DFT results

We ran r2SCAN+rVV10 on a surface Ta atom (bonded to 5 N, and to N of the adsorbate; 0.4 Å below the adsorbate-free surface's top heavy atom; one of 2 alike) beside intact adsorbed W(NtBu)2(NMe2)2 on bare, distorted (100) surface of cubic TaN (adsorbed at a surface density of 0.65 × 10¹⁴ per cm²) (remark: the thin slab distorts; the surface is metastable, as it has a lower form; at best metastable, as a reacted form is lower; a bond of the surface opens) and found that its shortest bond length Ta-N is 2.26 Å, its longest bond length Ta-N is 2.47 Å and its bond length Ta-N (to the adsorbate) is 2.21 Å. When a Ta atom (in C8H24N4Ta; bonded to 4 N, and to O of the surface) of the adsorbed product of the step O-H* + Ta(NMe2)5 → O-Ta(NMe2)4* + HNMe2 on hydroxylated (010) face of beta-Ga2O3 bearing 5.8 terminal and 5.8 bridging OH groups per square nanometer (adsorbed at a surface density of 0.73 × 10¹⁴ per cm²) is calculated with r2SCAN+rVV10 (remark: the product may have lower forms), the shortest bond length Ta-N is 1.99 Å, the longest bond length Ta-N is 2.06 Å, the bond length Ta-O (to the surface) is 1.94 Å and the height above the adsorbate-free surface's top heavy atom is 1.6 Å.